{"formula": "Hf3S4Te2", "sg": "P3m1", "xc": "r2SCAN+D3(BJ)", "crystallographic density D_x [g/cm³]": 6.784, "avg. NN distance r_NN [Å]": 2.615, "unit cell dimension a [Å]": 3.728, "unit-cell edge length c [Å]": 18.68, "average distance from the Hf site to the atoms in its nearest-neighbour shell [Å]": 2.545}